At the B3LYP level, CdO3V in Cmcm (started as Cmcm) shows a computed band gap of 3.0 eV. At the WC level, NaTl-type GaLi shows a lowest optical phonon at the zone centre (negative if imaginary) of 184.3 cm⁻¹.